Computed values

formula; method; remark; result
amorphous As35Ge23Se42; r2SCAN+rVV10; a learned potential made the glass; "harmonic heat capacity at 500 K 0.321 kJ/(kg K); harmonic heat capacity at 600 K 0.323 kJ/(kg K)"
amorphous Si42N32H26 at 2.024 g/cm³; r2SCAN+rVV10; a learned potential made the glass; "harmonic heat capacity at 100 K 0.246 kJ/(kg K); harmonic heat capacity at 150 K 0.415 kJ/(kg K); harmonic heat capacity at 200 K 0.569 kJ/(kg K); harmonic heat capacity at 250 K 0.703 kJ/(kg K); harmonic heat capacity at 300 K 0.816 kJ/(kg K); harmonic heat capacity at 400 K 0.986 kJ/(kg K)"
amorphous Ge39Sb12Se27S22; r2SCAN+rVV10; a learned potential made the glass; "harmonic heat capacity at 500 K 0.342 kJ/(kg K); harmonic heat capacity at 600 K 0.344 kJ/(kg K)"
amorphous 71Al2O3-29B2O3 (mol%); r2SCAN+rVV10; a learned potential made the glass; "harmonic heat capacity at 100 K 0.232 kJ/(kg K); harmonic heat capacity at 150 K 0.407 kJ/(kg K); harmonic heat capacity at 200 K 0.565 kJ/(kg K); harmonic heat capacity at 250 K 0.698 kJ/(kg K); harmonic heat capacity at 300 K 0.807 kJ/(kg K); harmonic heat capacity at 400 K 0.965 kJ/(kg K)"